Task: estimate the r²SCAN result for Li₅Mn₃Sb₄ [P-43m].
Answer: largest atomic magnetic moment 4.38 μB, magnetization 0.60 T, magnitude of the spin polarization at the Fermi level 100 % and E(lowest non-FM order) − E(FM) 20 meV per magnetic atom

Task: estimate the HSE result for Cs₃AlH₄I₂ [P4/nbm].
Answer: computed smallest valence-to-conduction band separation at the same k-point 5.21 eV